{"compound": "Pt₄Cu₃Al", "space_group": "I4/mmm", "system": "(001) biaxial strain, ε = -1%", "method": "r²SCAN", "mean density of states in a window of roughly ±0.2 eV centred on E_F [states/eV per atom]": 0.388, "strain energy per atom [meV atom⁻¹]": 0.947, "mean biaxial stress (tension positive) [GPa]": -1.319}